vdW-DF2 predicts that Ba incorporated on the Sr sublattice (Ba(Sr)) in ordered Sr₀.₅Ca₀.₅AuSn (P3̄m1, No. 164) (1 in 6) (remark: doubtful) has a DOS within ~0.4 eV of EF of 0.405 states/eV per atom. rVV10 predicts that MoS₃SeTa (R3m, No. 160) (remark: doubtful: the cells may differ in a second way, such as a distortion that only some of them made, so their differences needn't come from the stated change) has a DOS within ~0.4 eV of EF of 0.396 states/eV per atom. HISS predicts that CuIr₂Nb (I4/mmm, No. 139) has a DOS within ~0.4 eV of EF of 0.323 states/eV per atom. r2SCAN gives B incorporated on the C sublattice (B(C)) (next to 3 Hf and 3 Nb) in C₇Hf₂Nb₂Ti₃ (R3̄m, No. 166) (14.3% B) a DOS within ~0.4 eV of EF of 0.216 states/eV per atom. r2SCAN gives neutral Rh on the vanadium site (Rh(V)) in B₂Mg₂Rh₅V (P4/mbm, No. 127) (40-atom cell) a DOS within ~0.4 eV of EF of 0.373 states/eV per atom, a spin polarization around the Fermi energy of 10.55 % and a largest on-site spin moment of 0.653 μB. PBEsol predicts that Mo incorporated on the Mn sublattice (Mo(Mn)) (site 3 of 3) in Fe₉Mn₇ (Pm3̄m, No. 221) (1 in 14) has a DOS within ~0.4 eV of EF of 1.240 states/eV per atom, a spin polarization around the Fermi energy of 53.06 %, a total magnetization of the cell of 50.25 μB and a largest on-site spin moment of 2.256 μB. HSE12s gives Sn incorporated on the Pt sublattice (Sn(Pt)) in MnPt (P4/mmm, No. 123) (1 in 16) (remark: doubtful: the run may have ended in a false, metastable or unconverged electronic or spin state) a DOS within ~0.4 eV of EF of 0.250 states/eV per atom and a largest on-site spin moment of 4.420 μB. r²SCAN+rVV10 gives N₂V₃ (R3̄c, No. 167) a DOS within ~0.4 eV of EF of 0.649 states/eV per atom. r2SCAN predicts that Si substituting for In in rock-salt InAs (Fm-3m) (12.5% Si) (remark: doubtful: the k-mesh, or the interpolation on it, may be too coarse) has a DOS within ~0.4 eV of EF of 0.421 states/eV per atom. r²SCAN-L predicts that a neutral Ni vacancy (V(Ni)) in GeNi₃PdSi₃ (R3, No. 146) (32-atom cell) (remark: doubtful: the average over energy may be far from the value at the Fermi level itself, and can even change the other way) has a DOS within ~0.4 eV of EF of 0.395 states/eV per atom. v2-sregTM gives FeLa (P6₃/mmc, No. 194) a DOS within ~0.4 eV of EF of 1.017 states/eV per atom, a spin polarization around the Fermi energy of -6.87 % and a largest on-site spin moment of 1.263 μB. r²SCAN+SOC gives a neutral Ge vacancy (V(Ge)) (site 2 of 6) in CGe₆Si₆Sn (P1, No. 1) (28-atom cell) a DOS within ~0.4 eV of EF of 0.172 states/eV per atom. optPBE-vdW predicts that Au₅MnZn₂ (Pbam, No. 55) has a DOS within ~0.4 eV of EF of 0.427 states/eV per atom, a spin polarization around the Fermi energy of -24.43 % and a largest on-site spin moment of 3.759 μB. PBEsol predicts that a neutral Mo vacancy (V(Mo)) in FeIr₆Mo (P4/mmm, No. 123) (32-atom cell) (remark: not the ground state) has a DOS within ~0.4 eV of EF of 0.927 states/eV per atom, a spin polarization around the Fermi energy of 10.82 % and a largest on-site spin moment of 2.717 μB. HSE06 predicts that vanadium incorporated on the Nb sublattice (site 2 of 2) in Nb₃S₆Sn (P6₃22, No. 182) (1 in 12) has a DOS within ~0.4 eV of EF of 0.260 states/eV per atom. r2SCAN predicts that Pt incorporated on the Pd sublattice (Pt(Pd)) in CaGa₄NiPd₂ (R3̄m, No. 166) (1 in 8) has a DOS within ~0.4 eV of EF of 0.370 states/eV per atom. r2SCAN predicts that Ge₃InLa₂Pd₄ (P4̄m2, No. 115) has a DOS within ~0.4 eV of EF of 0.548 states/eV per atom. MS2 predicts that Nb₂Se₃Ta (R32, No. 155) has a DOS within ~0.4 eV of EF of 0.696 states/eV per atom. PBEsol gives Fe₄GaIr₂Ru₂Ti₄Zn₃ (Fmm2, No. 42) a DOS within ~0.4 eV of EF of 0.911 states/eV per atom, a spin polarization around the Fermi energy of -57.58 %, a largest on-site spin moment of 1.406 μB and a ΔE_mix vs. P4̄m2 Ti₂RuFe₂IrGa₂ and P4̄m2 Ti₂RuFe₂IrZn₂ of 4.653 meV atom⁻¹. PBEsol predicts that Ni substituting for Pt (site 4 of 5) in RuPt12Pd3 (P4/mmm) (1 in 24) (remark: doubtful) has a DOS within ~0.4 eV of EF of 1.489 states/eV per atom, a total magnetization of the cell of 0.778 μB and a largest on-site spin moment of 0.425 μB. r²SCAN+rVV10 gives MoNi₄ (C2/m, No. 12) a DOS within ~0.4 eV of EF of 1.153 states/eV per atom, a spin polarization around the Fermi energy of -52.42 % and a largest on-site spin moment of 0.805 μB. LDA predicts that Mg incorporated on the Ni sublattice (Mg(Ni)) (site 1 of 2) in Ni₄O₈Sr (R3̄m, No. 166) (25% Mg) has a DOS within ~0.4 eV of EF of 0.115 states/eV per atom, a total magnetization of the cell of 0.000 μB and a largest on-site spin moment of 0.000 μB. BEEF-vdW gives Au incorporated on the Pt sublattice (Au(Pt)) (6-fold site) in Pt₅Pu (F4̄3m, No. 216) (1 in 20) (remark: not the ground state) a DOS within ~0.4 eV of EF of 1.535 states/eV per atom, a spin polarization around the Fermi energy of 55.82 % and a largest on-site spin moment of 4.742 μB. r²SCAN+SOC predicts that Ca₄Cu (P1̄, No. 2) has a DOS within ~0.4 eV of EF of 0.897 states/eV per atom. AM05 gives Ba incorporated on the Sr sublattice (Ba(Sr)) in As₂CoRuSr (I4̄m2, No. 119) (1 in 5) a DOS within ~0.4 eV of EF of 0.489 states/eV per atom. OFR2 gives Ta incorporated on the Al sublattice (Ta(Al)) (site 5 of 5) in TiAl₃ (titanium trialuminide) (I4/mmm, No. 139) (4.17% Ta) a DOS within ~0.4 eV of EF of 0.415 states/eV per atom. HSE06 gives Mg₂Pd₃Y (P4/mmm, No. 123) a DOS within ~0.4 eV of EF of 0.365 states/eV per atom. LDA gives a neutral Hf vacancy (V(Hf)) in ordered Hf₂Sn₀.₅Ge₀.₅ (P4/mcc, No. 124) (24-atom cell) a DOS within ~0.4 eV of EF of 0.725 states/eV per atom. r2SCAN predicts that Na incorporated on the Ta sublattice (Na(Ta)) in CoTa₂ (I4/mcm, No. 140) (1 in 16) has a DOS within ~0.4 eV of EF of 0.908 states/eV per atom. r2SCAN predicts that CdPbSe₃Sn₂Te (Pmmm, No. 47) has a DOS within ~0.4 eV of EF of 0.085 states/eV per atom and a ΔE_mix vs. Pmmm PbCdSn₂Se₄ and Pmmm PbCdSn₂Te₄ of 12.49 meV atom⁻¹. LDA predicts that HfN₇Zr₆ (I4/mmm, No. 139) has a DOS within ~0.4 eV of EF of 0.324 states/eV per atom. HISS predicts that a neutral Ta vacancy (site 2 of 2) in Ta2WMoN4 (P2/m) (32-atom cell) has a DOS within ~0.4 eV of EF of 0.246 states/eV per atom.